{"formula": "amorphous In-Ga-Zn oxide (In:Ga:Zn = 4:1:1)", "case": "In atom (bonded to 6 O; 3.40 Å from the defect) at interstitial H (charge -1; as H on metal; nearest metals Ga at 1.6 Å, In at 2.0 Å, In at 3.1 Å, In at 3.3 Å and In at 3.4 Å)", "xc": "LAK on r²SCAN geometries", "remark": "such values missed their lab check, which had only other elements; a learned potential made the glass; usually not the lowest form at this charge; includes a lasting rearrangement of the glass", "¹¹⁵In nuclear quadrupole coupling constant (C_Q) [MHz]": -336}
{"formula": "initially bare tetragonal SrTiO3(001), TiO2-ended, after adsorbing 9.9 HF per nm²", "case": "1.21 nm² cell", "xc": "r²SCAN+rVV10", "remark": "a rebuilt layer, which a real surface needn't reach", "number of broken back bonds per cell": 19}
{"formula": "amorphous oxide of In and Ga in the atomic ratio 1:5", "case": "Ga atom (bonded to 5 O; 3.38 Å from the defect) at an O vacancy (charge +2; the missing O was bonded to 3 Ga; nearest metals Ga at 2.0 Å, Ga at 2.0 Å, Ga at 2.3 Å, Ga at 2.8 Å and Ga at 3.0 Å)", "xc": "LAK on r²SCAN geometries", "remark": "such values missed their lab check; a learned potential made the glass", "C_Q (e²qQ/h) of ⁷¹Ga [MHz]": 22.2}
{"formula": "bare (-111) surface of monoclinic HfO2", "case": "C atom (in C12H10Co2O6; bonded to O, C and 2 Co) of reacted dicobalt hexacarbonyl tert-butylacetylene (rearranged), coverage 0.76 per nm²", "xc": "HSE06 ΔSCF on r²SCAN+rVV10 geometries", "remark": "its lab check passed, but had no case like this; other products may be lower; less sure, as electrons probably drifted into a level that the hole pulls down", "C 1s binding energy (referenced to the vacuum level of the adsorbate-free surface, calibrated to one measured line) [eV]": 291.95}
{"formula": "Ag", "sg": "Fm-3m", "case": "nickel diffusion via vacancies, on Ag's site, paired with a vacancy of Ag", "xc": "r2SCAN", "remark": "not checked against measurements", "migration energy for three-dimensional diffusion [eV]": 0.82, "highest transition-state energy among the impurity hops, referenced to the ground-state impurity–vacancy complex [eV]": 0.82, "solute–vacancy binding energy (positive = attractive) [eV]": 0.02}
{"formula": "Ni2Si", "sg": "Pnma", "case": "Zr on Si's site", "xc": "r2SCAN", "remark": "not checked against measurements", "dissolution energy of Zr with elemental bulk Zr and Si as reference states [eV]": 1.30}
{"formula": "CF2 adsorbed on fluorinated anatase TiO2(001), with 4.7 terminal F per nm²", "case": "coverage 0.78 per nm², intact", "xc": "HSE06-D3//r²SCAN+rVV10", "remark": "not checked against measurements; distant slab atoms move, so it may depend on the cell's size; the real surface's reconstruction is left out; at best metastable, as a reacted form is lower in r2SCAN+rVV10", "adsorption energy (negative if bound) [eV]": -1.18}
{"formula": "bixbyite In2O3", "case": "gold-on-indium substitution (AuIn), on the In site with 6 O neighbours at a mean 2.19 Å, net spin 1 μB at charge +1 and 0 μB at charge 0, in a metastable form at charge +1", "xc": "HSE06", "remark": "one charge is never the lowest (negative U); such energies were too low in their lab check", "vertical luminescence energy for conduction-band electron capture, initial defect charge +1 [eV]": 0.44, "vertical optical transition energy for electron ionization at q = 0 [eV]": 2.35}
{"formula": "H-terminated Ge(001)-(2×1) except at the reaction site", "case": "reaction GeCl3* + H* → GeCl2* + HCl(g) (elimination from an adsorbed fragment; the group's Cl leaves with the other site's H) at neighbouring atoms of two dimers in one row (Ge-GeCl3 and Ge-H), 2.56 nm² cell", "xc": "rev-vdW-DF2//r²SCAN+rVV10", "remark": "not checked against measurements; its electronic state is in doubt", "E_act [eV]": 1.68}
{"formula": "a-In–Ga–Zn–O with cation ratio In:Ga:Zn = 5:1:3", "case": "O atom (bonded to 1 In, 1 Ga and 1 Zn; 2.74 Å from the defect) at an O vacancy holding one H (charge -1; as H on metal; the missing O was bonded to 1 In, 1 Ga and 1 Zn; nearest metals Zn at 1.5 Å, In at 2.1 Å, Ga at 2.5 Å, Zn at 3.3 Å and Zn at 3.4 Å)", "xc": "r2SCAN", "remark": "such values missed their lab check; a learned potential made the glass; it may ionize in a larger cell; metals trap two of the electrons, and in HSE06 such forms are almost never as stable as charge +1", "C_Q (e²qQ/h) of ¹⁷O [MHz]": 4.53, "electric-field-gradient (EFG) asymmetry η": 0.76}
{"formula": "OCH3-functionalized α-cristobalite SiO2(101) (4.9 groups/nm²)", "case": "Cl atom (in CH3AlCl; bonded to Al) of reacted AlMe2Cl (split into CH3AlCl (on O) and C2H6 (with CH3 from the slab, with no bond to the surface)), coverage 0.61 per nm²", "xc": "PBEsol ΔSCF on r²SCAN+rVV10 geometries", "remark": "its lab check passed, but had no case like this; other products may be lower", "Cl 2p3/2 binding energy (referenced to the vacuum level of the adsorbate-free surface, calibrated to one measured line) [eV]": 203.33}
{"formula": "amorphous Ga-Zn oxide (Ga:Zn = 1:2)", "case": "O atom (bonded to 2 Ga and 2 Zn; 2.99 Å from the defect) at an O vacancy (charge 0; the missing O was bonded to 3 Ga; nearest metals Ga at 1.4 Å, Ga at 1.7 Å, Ga at 2.4 Å, Zn at 3.4 Å and Zn at 3.7 Å)", "xc": "LAK on r²SCAN geometries", "remark": "such values missed their lab check; a learned potential made the glass; includes a lasting rearrangement of the glass", "C_Q (e²qQ/h) of ¹⁷O [MHz]": -3.31}
{"formula": "NiSi", "sg": "Pnma", "case": "Al-Al pair (Al on Si's site), MnP type structure, 96-site supercell, 2.72 Å apart, on lattice sites 2.65 Å apart, sharing 2 host neighbours", "xc": "r2SCAN", "excess relaxation volume of the pair over the two separated defects combined [Å3]": 0.2, "maximum host-atom displacement [angstrom]": 0.13, "net Bader charge of aluminum [e]": 1.87, "nearest Al–Ni separation [angstrom]": 2.37, "off-centre shift of aluminum relative to its lattice site [angstrom]": 0.09}
{"formula": "P-substituted ZnSe (F-43m, 3.12% P occupancy on the Se site, 6.9×10²⁰ cm⁻³)", "case": "periodic array of neutral dopants, at the undoped r2SCAN lattice, no spin-orbit coupling", "xc": "TASK on r²SCAN geometries", "remark": "not checked against measurements", "valence band edge shift due to doping (lowest split component) [eV]": -0.484, "share of the valence-band-edge spectral weight in the lowest split level [%]": 10, "doping-induced shift of the second-lowest VBM-derived level [eV]": 0.134, "VBM spectral weight (second split component from the bottom) [%]": 89}
{"formula": "reaction Al(N(CH3)2)3* → Al(N(CH3)2)2* + N(CH3)2* on Al/Ni-terminated NiAl(110) precovered with 4.3 N(CH3)2 per nm²", "case": "1.64 nm² cell", "xc": "harmonic transition-state theory on r²SCAN+rVV10//rev-vdW-DF2", "remark": "the same calculation in rev-vdW-DF2 missed its lab check on clean surfaces' barriers; the barrier may be far too high, as the path may not begin at the reactant's lowest pose; the saddle has no imaginary mode on a rigid slab; the layer rearranges into a higher form than its reference, and a lower one may exist; the search may have missed a lower arrangement of the layer; may be too fast, as any rise to the separated fragments isn't counted", "log10 kf(200 °C) in s⁻¹": -16.0, "log10 kf(300 °C) in s⁻¹": -11.9, "log10 kf(400 °C) in s⁻¹": -8.9, "log10 of the reactive sticking coefficient at 300 °C, neglecting site blocking by the layer": -23.1}
{"formula": "Hf(NMe2)4 adsorbed on bare rutile GeO2(110)", "case": "coverage 0.93 per nm², intact", "xc": "ωB97M-V//r²SCAN+rVV10", "remark": "not checked against measurements; depends on the slab's thickness; at best metastable, as a reacted form is lower in r2SCAN+rVV10", "adsorption energy (negative if bound) [eV]": -1.97}
{"formula": "hydroxylated α-Al2O3(0001) with a bridging OH density of 15.3 nm⁻²", "case": "band of the O-H stretch of weakly hydrogen-bonded OH bonded to two Al and Hf (2 modes per cell) at the reacting site before the step O-H* + (O)2HfCl2* → (O)3HfCl* + HCl (earlier: HfCl4 binds at O-H and loses Cl as HCl, then the grafted group loses Cl as HCl to another O-H), 1.4 nm² cell", "xc": "rev-vdW-DF2", "remark": "not checked against measurements", "per-cell infrared absorption intensity for light polarized normal to the surface [km/mol]": 42}
{"formula": "InAlP2 (P-4m2) doped with zinc to 3.4×10²⁰ cm⁻³ (3.12% of the indium sites)", "case": "ordered alloy, periodic array of neutral dopants, at the undoped r2SCAN lattice, no spin-orbit coupling", "xc": "TASK on r²SCAN geometries", "remark": "the same calculation in HSE06 missed its lab check", "Drude optical mass parallel to c for the rigid valence bands of the undoped host with the same number of holes [m₀]": 0.680, "m_opt,⊥c of the pristine host under rigid-band hole doping to the same carrier concentration [m₀]": 0.540}
{"formula": "a-In–Ga–Zn–O with cation ratio In:Ga:Zn = 2:3:1", "case": "Ga atom (bonded to 5 O at 1.83 to 2.06 Å), defect-free, quenched sample 6", "xc": "HSE06 on r²SCAN geometries", "remark": "such values missed their lab check; a learned potential made the glass", "C_Q (e²qQ/h) of ⁷¹Ga [MHz]": -7.2}
{"formula": "amorphous oxide of In and Ga in the atomic ratio 2:1", "case": "In atom (bonded to 6 O at 2.13 to 2.33 Å), defect-free, quenched sample 3", "xc": "r2SCAN", "remark": "such values missed their lab check, which had only other elements; a learned potential made the glass", "¹¹⁵In nuclear quadrupole coupling constant (C_Q) [MHz]": 145, "electric-field-gradient (EFG) asymmetry η": 0.49}
{"formula": "monoclinic Ga2O3", "case": "zinc interstitial (Zn_i), charge +2, no free-carrier scattering, 1e20 defects/cm³, averaged over directions", "xc": "HSE06 (partly with r²SCAN force constants) + T-matrix and Boltzmann transport", "remark": "the same calculation in r2SCAN missed its lab check on dopants that give free carriers; the defect's scattering is probably a little low; probably a little high, from the phonon mesh", "relative lowering of the 300 K lattice thermal conductivity [%]": 27, "defect contribution to the thermal resistivity at room temperature [m K/kW]": 23}
{"formula": "wurtzite ZnO", "sg": "P63mc", "case": "Cu on Zn's site next to Si on Zn's site, charge +1, C1 symmetry, local vibrational mode: the 5th highest of 6, mostly of atoms other than the defect's Si, in a phonon gap", "xc": "r2SCAN", "remark": "its lab check passed, but had no case like this", "harmonic vibrational frequency shift on substituting ³⁰Si for the defect's ²⁸Si [cm⁻¹]": -0.2}
{"formula": "HfF4 surface with (100) orientation", "case": "reaction Hf* + 4 F* + 2 Htfac(g) → Hf vacancy + HfF2(tfac)2(g) + 2 HF(g) (tfac = trifluoroacetylacetonate) at a top Hf atom (originally bonded to 6 F), 1.52 nm² cell", "xc": "RPBE//r²SCAN+rVV10", "remark": "r2SCAN+rVV10 missed its lab check on which materials etch", "overall reaction energy per atom removed [eV]": 1.12}
{"formula": "silicon nitride wet-etch step in which H2O cleaves the Si-N bond of the model cluster Si(NH2)2(OH)-NHSiH3 in aqueous solution", "case": "2 further explicit waters, in pure water, associative path", "xc": "ωB97M-V/SMD//B3LYP-D4", "remark": "this method missed its lab check", "ΔE_elec of the adduct intermediate Int3 vs. separated reactants [kJ/mol]": -44.1, "electronic energy of TS4 (Si–N bond cleavage) relative to the separated reactants [kJ/mol]": -36.1, "product complex (PC) electronic energy relative to infinitely separated reactants [kJ/mol]": -104.1}
{"formula": "a single Pb adatom on W(100)", "xc": "transition-state theory on PBEsol with r²SCAN+rVV10's prefactor", "remark": "the same calculation in r2SCAN+rVV10 missed its lab check on barriers", "adatom hop rate per path along the easy diffusion direction at 25 °C [s⁻¹]": 0.0077, "adatom hop rate per path along the easy diffusion direction at 100 °C [s⁻¹]": 6.7, "adatom hop rate per path along the easy diffusion direction at 250 °C [s⁻¹]": 15000, "adatom hop rate per path along the easy diffusion direction at 400 °C [s⁻¹]": 1.1e+06}
{"formula": "reaction Cu(hfac)(cod)* → Cu(hfac)* + cod* on Al-terminated θ-CuAl2(001) precovered with 3.8 CH3 per nm²", "case": "1.83 nm² cell, cod: 1,5-cyclooctadiene, hfac: hexafluoroacetylacetonate", "xc": "harmonic transition-state theory on r²SCAN+rVV10//rev-vdW-DF2", "remark": "the same calculation in rev-vdW-DF2 missed its lab check on clean surfaces' barriers; the saddle has no imaginary mode on a rigid slab; the surface itself rearranges; the search may have missed a lower arrangement of the layer; may be too fast, as any rise to the separated fragments isn't counted; further bonds break past the saddle", "log10 of the reactive sticking coefficient at 300 °C, neglecting site blocking by the layer": 0.0}
{"formula": "Ru", "sg": "P6_3/mmc", "case": "ordered alloy with Co on 1 of 16 Ru sites, neutral Ru15Co cell of symmetry P-6m2", "xc": "PBEsol", "remark": "may be of another magnetic state", "average lattice constant a (per host unit cell) [angstrom]": 2.680, "average lattice parameter c referred to the host unit cell [angstrom]": 4.226}
{"formula": "SiO2 on strain-free, (001)-oriented Si0.25Ge0.75", "case": "Ge atom (bonded to 2 Si at 2.42 to 2.48 Å and 1 Ge at 2.51 Å; 0.0 Å from the defect's centre; 0.9 Å into the Si0.25Ge0.75 from the interface) at a Ge dangling bond (backed by two Si and one Ge) (charge -1; 0.9 Å into the Si0.25Ge0.75 from the interface) in a stack", "xc": "HSE06", "remark": "one small model of the interface; the alloy is an ordered stand-in", "IAO-derived net atomic charge q(Ge) in the ground state [e]": -0.23}
{"formula": "wurtzite BeO", "sg": "P63mc", "case": "B on Be's site next to B on Be's site, charge -2, atom: B with 2 O at 1.40 to 1.62 Å, 1 B at 1.53 Å and 2 Be at 1.97 to 1.99 Å, part of the defect", "xc": "PBEsol ΔSCF on r²SCAN geometries", "remark": "such values missed their lab check, which had only other elements", "B 1s BE shift referenced to the boron-on-beryllium defect with charge +1 [eV]": -6.56}
{"formula": "MoC", "sg": "P-6m2", "case": "palladium diffusion via vacancies, on Mo's site, paired with a vacancy of Mo", "xc": "PBEsol on r²SCAN geometries", "remark": "the same calculation in r2SCAN missed its lab check", "activation energy of diffusion at a fixed vacancy concentration [eV]": 2.67}
{"formula": "reaction of F⁻ with the Si(SiH3)3–Br cluster model of halogen-etched Si that breaks the Si–Br bond in water", "case": "1 further explicit water, etchant at 1 mol/L, associative path", "xc": "ωB97M-V/SMD//B3LYP-D4", "remark": "this method missed its lab check; no saddle was found, so a constrained structure stands in for it; in ωB97M-V/SMD it lies below a neighboring minimum, so is no barrier from that side; with so few waters the separated reactants lie too high, so the etchant seems too reactive", "ΔG‡(TS1) vs. separated reactants (Si–F formation, 25 °C) [kJ/mol]": 17.4}
{"formula": "bare Cu(100)", "case": "ordered monolayer of the carboxylic acid C7HF5O2 (R-COOH → RCOO* + ½ H2, R = pentafluorophenyl), 3.16 molecules per nm², 2 per cell", "xc": "optB88-vdW on rev-vdW-DF2 geometries", "remark": "not checked against measurements; noisy by about 0.05 eV", "work function Φ of the uncoated substrate [eV]": 4.82}